Simulation summary

Within r2SCAN+rVV10, the reaction [C2H3O2]* + Ru(tmm)(CO)3 → [C2H3O2]Ru(tmm)(CO)2* + CO (Ru(tmm)(CO)3 = tricarbonyl(trimethylenemethane)ruthenium) at a full inhibitor layer of acetic acid (bound by AcOH + OH* → C2H3O2* + H2O; 0.7 per nm²) on methylated amorphous SiO2 with 2.8 Si-CH3/nm² and 1.4 OH/nm² (model of SiOCH) (1.45 nm² cell) (remark: an unconfirmed saddle; one patch of a glass that a learned potential made; the slab may have a lower form) is found to have a reacting Ru-O distance at the transition state of 2.69 Å and a reacting Ru-C distance at the transition state of 2.86 Å.